α-cristobalite SiO2(101) with 4.9 single silanols per nm², gain peak (mostly the rock of CH3 bonded to N) in the infrared difference spectrum (after less before, reacting groups only, field normal to the surface, 20 cm-1 line width) of the step Hf-O-H* + Hf(NMe2)4 → Hf-O-Hf(NMe2)3* + HNMe2 (earlier: HfCl4 binds at O-H and loses Cl as HCl, then H2O replaces the grafted group's Cl with OH, releasing HCl (three times)), 1.6 nm² cell by r²SCAN+rVV10 (remark: not checked against measurements; the product may have lower forms) -> IR intensity gain per cell, expressed as a single line of equal peak height 35 km/mol